DFT results

interstitial F in a TiN(001)/m-HfO2(010)/TiN(001) stack with an excess of 3.7 O per nm², embedded 2.3 Å in the electrode at interface 1, 9.4×10¹³ cm⁻²; LAK (remark: one site in one model; the defect moves or rebonds away from this site; not checked against measurements); defect formation energy for electrons exchanged with the electrode Fermi level, with respect to F2 molecules: 1.64 eV